First-principles data

Compound; Symmetry; System; Functional; Remark; Formation energy [eV/atom]
Rb2WClBr5; I4mm; -; optB88-vdW; doubtful: it includes the strain energy of another functional's geometry; -1.40
Ta2NbW5; I4/mmm; -; r2SCAN; -; -0.09
AgZnCdAlS4; I-4; -; r2SCAN-L; -; -0.88
Ta2NbW2Mo; I4mm; -; MACE-MPA-0 (machine-learned potential); -; -0.11
MnAlTe4; P2/m; ultrathin sheet, thickness 1 layer; rev-vdW-DF2; -; -0.13
In4Al4N2AsP5; Imm2; -; PET-MAD-S 1.6 (machine-learned potential); -; -0.44
ordered TaSe0.75S1.25; Cm; -; rev-vdW-DF2; doubtful: it includes the strain energy of another functional's geometry; -1.07
PdPt3Te7Se; P1; -; SCAN; doubtful: it includes the strain energy of another functional's geometry; -0.35
Y2MnGa3; P63/mmc; -; r2SCAN; -; -0.60
ordered Hf0.5Ti0.5V5; C2/m; -; HSE06; -; 0.10
Zr3O2Se3Te; Cm; -; MACE-MPA-0 (machine-learned potential); doubtful: it includes the strain energy of another functional's geometry; -1.83
SnZnTe2; P63mc; -; PBEsol+D3(BJ); -; -0.05
Pd7AlGe2; I4/mmm; -; r2SCAN+D3(BJ)-ATM; -; -0.56
ordered In0.4Al0.4Ga0.2As0.8Sb0.2; Imm2; -; PET-OMat-S+D3(BJ) (machine-learned potential); -; -0.22
TiMnSb; P4/nmm; -; HSE06; doubtful: it includes the strain energy of another functional's geometry; 0.18
V3W5; P4/mmm; -; HSE06; doubtful: it includes the strain energy of another functional's geometry; -0.10
WHfTeS3; Cm; -; rVV10; -; -0.85
Y6Cu2Zn3Ag; I4mm; -; r2SCAN; -; -0.33
MnFeS2; P-4m2; ultrathin sheet, thickness 1 layer; rVV10; doubtful; -0.49
MoCo3SiGe3; P1; -; r2SCAN; -; -0.05
Ca2RhZn3; P63/mmc; -; PBEsol; -; -0.40
Ti2TaNi; P4/mmm; -; r2SCAN+rVV10; doubtful: it includes the strain energy of another functional's geometry; -0.18
La4AlInO; I4mm; -; PBEsol; -; -1.01
La3Au3As2PH3; R3; -; r2SCAN+rVV10; -; -0.93